Computed values

Compound, Symmetry, Case, Functional, Remark, Result
theta-Al2O3, -, "hafnium–silicon complex (Hf_Al–Si_Al), charge -1, spin 1/2, on the Al site with 4 O at a mean 1.77 Å and the Al site with 6 O at a mean 1.93 Å, about Cs symmetry, nucleus: Hf with 6 O at 2.03 to 2.35 Å, part of the defect and with the most spin", hybrid DFT (HSE06), "hardly checked against measurements for such a metal; the orbital term is left out, and may be large; the isotropic part lacks core polarization", ¹⁷⁷Hf Fermi contact hyperfine interaction 55.0 MHz; ¹⁷⁷Hf dipolar HFC A_dip (A∥ = A_iso + 2A_dip) 11.7 MHz
aqueous-phase reaction between NH2OH and Ge(GeH3)4 forming Ge(GeH3)3(ONH2) and GeH4, -, "pure water as a continuum only, non-dissociated solutes at 1 mol/L", PBE0-D3(BJ)/SMD//B3LYP-D4, checked against only a few measurements, Gibbs free energy of reaction at 25 °C 40.6 kJ mol⁻¹
pristine (110) facet of InP, -, "reaction Zn(C2H5)2(g) → ZnC2H5* + C2H5* (dissociative adsorption; ZnC2H5 goes to the P atom and C2H5 to the In atom) at two top atoms that face each other across a trough (bare In and bare P), simulation cell of area 1.47 nm²", transition-state theory on r²SCAN+rVV10, this method missed its lab check on barriers, "log10 k for the surface reaction of the adsorbed reactant (k in s⁻¹, 400 °C) 11.4; log10 k for the surface reaction of the adsorbed reactant (k in s⁻¹, 550 °C) 11.8; log10 k for the surface reaction of the adsorbed reactant (k in s⁻¹, 700 °C) 12.0"
the reaction RuCl2(CO)3* → RuCl2(CO)2* + CO* on Ru/Si-terminated CsCl-type RuSi(110) precovered with 14.4 Si per nm², -, 0.97 nm² cell, harmonic transition-state theory on rev-vdW-DF2, "this method missed its lab check on clean surfaces' barriers; the barrier may be too high, as the path starts above the reactants' lowest state; only an estimate, as no saddle converged; may be too fast, as any rise to the separated fragments isn't counted", log10 of the reactive sticking probability at 300 °C 0.0
"F substituting for the O of an O dangling bond backed by a single Si, near the a-SiO2/monolayer MoS2 interface", -, 0.5 Å into the a-SiO2 from interface 1, HISS, one site in one model; not checked against measurements, passivation reaction energy (negative if exothermic) exchanging atoms with F2 molecules and O2 molecules (Fermi level at mid-gap of monolayer MoS2) -3.56 eV
"scission of the Hf–O linkage in Hf(OH)3–OTi(OH)3 (cluster representing doped or mixed HfO2) by H2O2 in water, with no O–O cleavage of the etchant", -, "3 additional explicit H₂O, etchant at 1 mol L⁻¹, path starting with binding of the new group at the metal center", PBE0-D3(BJ)/SMD//B3LYP-D4, "this method missed its lab check; the change with temperature is unreliable; the metal has fewer neighbors than in many solids, so may react far more easily than its film; the metal may hold too few waters; ωB97M-V's barriers on metals are below measured ones; forms with a further bridge, which can be much lower, were left out", common logarithm of the transition-state theory (TST) rate per bond per second in 1 molar etchant at 80 °C 4.5
Mg3CdTe4, P-43m, "P on Cd's site, an ordered alloy, in the growth that favours it most, with chemical potentials relative to the elements of -0.01 eV for P and -0.94 eV for Cd", r²SCAN+rVV10 with HSE06 band edges, not checked against measurements, formation energy in the +2 charge state with the Fermi level at the valence band maximum 0.62 eV; formation energy in the +1 charge state with the Fermi level at the valence band maximum 0.81 eV; formation energy in the 0 charge state with the Fermi level at the valence band maximum 2.33 eV; formation energy in the -1 charge state with the Fermi level at the valence band maximum 3.89 eV; formation energy in the -2 charge state with the Fermi level at the valence band maximum 6.01 eV; formation energy in the -3 charge state with the Fermi level at the valence band maximum 8.63 eV
Fe on Mo's site beside O on S's site in free-standing monolayer 2H-MoS2, -, -, rev-vdW-DF2, its spin or shape changed in this method; such values missed their lab check, donor level (0/+1) above Ev 0.51 eV; donor level (0/+1) below Ec 1.22 eV; vacuum-referenced (+1/0) charge transition level -5.65 eV; acceptor level (−1/0) above Ev 1.35 eV; acceptor level (−1/0) below Ec 0.38 eV; vacuum-referenced (0/-1) charge transition level -4.81 eV
amorphous In-Ga mixed oxide with a molar In-to-Ga ratio of 3:1, -, "O atom (bonded to 1 In and 2 Ga; 3.66 Å from the defect) at an O vacancy (charge 0; the missing O was bonded to 4 In; nearest metals In at 1.8 Å, In at 2.0 Å, In at 2.4 Å, In at 2.6 Å and In at 3.3 Å)", DFT (r2SCAN), not checked against measurements; a learned potential made the glass; it may ionize in a larger cell; with the core hole its sign may differ, initial-state chemical shift of the O 1s binding energy from its mean in the defect-free film -0.10 eV; initial-state O 1s core-level shift (CLS) from the same atom's binding energy in the pristine structure -0.11 eV
product-side complex on the gas-phase ligand-exchange pathway from Mo(CH3)2Cl2 + Al(CH3)3 to Mo(CH3)3Cl + Al(CH3)2Cl, -, on the triplet surface, r²SCAN-D4//ωB97X-D3(BJ), not checked against measurements, ΔH(298 K) relative to separated reactants -98.8 kJ mol⁻¹
amorphous In-Ga mixed oxide with a molar In-to-Ga ratio of 1:5, -, "Ga atom (neighbours O at 1.94, 1.94, 1.97, 2.00 and 2.26 Å; H at 1.65 Å; nearest metal Ga at 2.89 Å; 1.65 Å from the defect) at interstitial H (charge -1; as H on metal; nearest metals Ga at 1.6 Å, Ga at 1.7 Å, Ga at 2.7 Å, Ga at 3.1 Å and Ga at 3.1 Å)", DFT (r2SCAN), "not checked against measurements; a learned potential made the glass; usually not the lowest form at this charge; without the cell's charged background, about 0.2 eV higher per unit of positive charge; with the core hole its sign may differ", initial-state chemical shift of the Ga 1s binding energy from its mean in the defect-free film -0.21 eV; initial-state Ga 1s core-level shift (CLS) from the same atom's binding energy in the pristine structure -0.52 eV
gas-phase protolysis MoH2(EtCp)2 + HCl → MoH2(EtCp)Cl + EtCpH, -, EtCpH: 1-ethylcyclopentadiene, ωB97X-D3(BJ), -, ΔS_rxn at 298 K and 1 bar 65.1 J/(mol K); ΣZPE(products) − ΣZPE(reactants) 4.9 kJ mol⁻¹